Calculated properties

1. cubic lead fluoride, (111) face, 6.9 Å film: DFT-PBE EA 2.13 eV
2. Al3As2Sb (P3m1), (11-20) surface, 6.2 Å film: DFT-r2SCAN EA 4.92 eV
3. AgLuSe₂ (P2₁2₁2₁, no. 19), (001) face, 6.7 Å film: DFT-PBEsol EA 4.04 eV
4. Hf₂S₃O (P2₁, no. 4), (001) face, 19.7 Å film: HSE06@PBE EA 3.33 eV
5. ordered Si₀.₅Sn₀.₅ (Amm2, no. 38), (010) face, 16.9 Å film, hydrogen-capped: HSE06@PBE EA 3.46 eV
6. β-GaSe (P63/mmc), sheet, 4 layers: PBEsol+D3 EA 3.98 eV; vs lab value: GaSe (phase not stated): electron affinity = 3.35 eV
7. Ga₆P₅As (C2, no. 5), (100) face, 17.6 Å film: DFT-PBEsol EA 4.26 eV
8. potassium iodide (Pm3̄m, no. 221), (110) face, 9.2 Å film: PBE+SOC EA 1.54 eV; vs lab value: KI (Fm-3m): electron affinity = 1.1 eV